Calculated properties

Compound  Symmetry  Case  Method  Remark  Work function [eV]
Pt3V  -  slab cut parallel to the (001) plane, thickness ≈ 9 Å, indexed as {0001} in the underlying hexagonal cell, Rh substituted for the outermost Pt  GGA-PBEsol  -  5.20
tetragonal Cu4MnSc5  P4/mmm, tetragonal  (110)-oriented surface, slab thickness = 6.7 Å  HISS  -  3.42
CaRh2B2  Fddd  (010) surface, 4.6 Å film  GGA-PBEsol  -  4.28
tetragonal Al3CuRh2  P4/mmm, tetragonal  (101)-oriented surface, slab thickness = 11.2 Å  HISS  -  4.02
orthorhombic dicobalt nitride  Pnnm, orthorhombic  (100)-oriented surface, slab thickness = 10.6 Å  r2SCAN meta-GGA  -  4.51
monoclinic Zn4AgNi  C2/m, monoclinic  (100)-oriented surface, slab thickness = 17.2 Å  r2SCAN meta-GGA  -  3.78
Pt3CuAl6  P3m1  (11-20) surface, 4.2 Å film  optB88-vdW  -  4.74
MoCoGe4  Pmc21  (110) surface, 9.5 Å film  DFT-LDA  -  4.77
trigonal GaMnMoC  P-3m1, trigonal  (11-20)-oriented surface, slab thickness = 5.9 Å  r2SCAN+rVV10  -  4.11
orthorhombic PdLa3Ge3  Imm2, orthorhombic  (010)-oriented surface, slab thickness = 10.8 Å  HSE06 hybrid DFT  -  3.51
orthorhombic CuIr2La2  Immm, orthorhombic  (100)-oriented surface, slab thickness = 4.3 Å  r2SCAN meta-GGA  -  2.57
MoVPtSe6  -  neutral missing selenium atom (next to 2 Mo and 1 Pt) in a sheet, 27-atom simulation cell  HSE06 hybrid DFT  doubtful  5.58
Al2MgB6  -  slab cut parallel to the (10-10) plane, thickness ≈ 14 Å, indexed as {11-20} in the underlying hexagonal cell, Ga substituted for the outermost Al  DFT-LDA  -  5.04
tetragonal Ga2AuLa3  P4/mmm, tetragonal  (110)-oriented surface, slab thickness = 5.3 Å  rMS-RPBEl  -  2.51
Rh5CuAl6  Immm  (001) surface, 19.1 Å film  HSE06 hybrid DFT  -  4.77
trigonal Cu2CaBaSi2  P-3m1, trigonal  (11-20)-oriented surface, slab thickness = 6.1 Å  GGA-PBEsol  -  3.15
cubic AgPd3  Pm-3m, cubic  (111)-oriented surface, slab thickness = 6.8 Å  HSE06 hybrid DFT  -  5.11
cubic AgAuSb  F-43m, cubic  (110)-oriented surface, slab thickness = 4.5 Å  r2SCAN+SOC  doubtful  4.75
CrB-type YGe  Cmcm  (100) surface, 10.6 Å film  r2SCAN meta-GGA  -  3.81
orthorhombic MoZrN2  Pnma, orthorhombic  (010)-oriented surface, slab thickness = 4.5 Å  GGA-PBEsol  -  3.73
hexagonal SnRh2Mg4Ge  P-6m2, hexagonal  (11-20)-oriented surface, slab thickness = 8.8 Å  r2SCAN meta-GGA  -  4.16
W2Ga2Al7  -  (010) film, about 12 Å thick (on the ordered crystal's own axes), with In for the outermost Ga  HSE06 hybrid DFT  -  4.37
rhombohedral NiCo3O8  R-3m, rhombohedral  two-dimensional (2D) nanosheet, 1L nanosheet  r2SCAN+rVV10  -  8.15
ScWO4  Cmmm  (010) surface, 6.9 Å film  GGA-PBEsol  -  4.55
trigonal Al3Cu4Ag  P3m1, trigonal  (11-20)-oriented surface, slab thickness = 6.8 Å  r2SCAN meta-GGA  -  4.37
hexagonal CoTiGe  P63mc, hexagonal  (10-10)-oriented surface, slab thickness = 10.3 Å  DFT-LDA  -  4.66
Mg6MnGa2  -  (10-10) film, about 14 Å thick (on the ordered crystal's own axes), with In for the outermost Ga  BEEF-vdW  -  4.03
trigonal Al5Ag  P-3m1, trigonal  (10-10)-oriented surface, slab thickness = 12.4 Å  r2SCAN+SOC  -  4.33
ZnPt2SrGe  -  slab cut parallel to the (100) plane, approximately 9 Å thick, indexed in the ordered unit cell, with Ir on the outermost Pt sites  WC  -  3.87
rhombohedral Zn4AgAu2  R-3m, rhombohedral  (0001)-oriented surface, slab thickness = 13.8 Å  r2SCAN+SOC  doubtful  4.22
monoclinic Sn2TaSSe5  Cm, monoclinic  two-dimensional (2D) nanosheet, 1L nanosheet  HSE06+D3(BJ)  doubtful  5.31
rhombohedral Zr3C  R-3m, rhombohedral  (11-20)-oriented surface, slab thickness = 9.7 Å  r2SCAN meta-GGA  -  3.08